{"formula": "VNbW2Te8", "sg": "Imm2, orthorhombic", "xc": "DFT (LDA)", "remark": "doubtful: it includes the strain energy of another functional's geometry", "energy of mixing from WVTe4 and WNbTe4 in the P-6m2 structure [meV/atom]": 7.060}